Calculated properties

adsorbed (CH3)3CNH2 on Ru(0001) with preadsorbed O at 9.8 atoms/nm², 1.02 nm² cell by rev-vdW-DF2 => minimum adsorbate–surface N–Ru distance 2.25 Å, d_max(C-C) within the adsorbate 1.54 Å, d_C–N of the adsorbed species 1.52 Å